DFT results

Task: estimate the RPBE result for C impurity at the Σ9 (221)[1-10] symmetric tilt grain boundary in face-centered cubic Rh (one solute atom per 0.87 nm²) (remark: the same calculation in r2SCAN missed its lab check).
Answer: solute trapping energy at the most stable trap site relative to an interstitial site in bulk Rh, negative if trapped -0.50 eV

Q: What does RPBE give for N at the coincidence interface of Rh(111) with N-terminated TiN(111) (one solute atom per 1.00 nm², matched at 16:13 surface cells, rotated by 13.9°, TiN strained by -0.4% and -0.4%) (remark: not checked against measurements; an idealized interface, with no sites tried inside the TiN)?
A: The solute trapping energy at the most stable trap site relative to an interstitial site in bulk Rh, negative if trapped is -0.53 eV.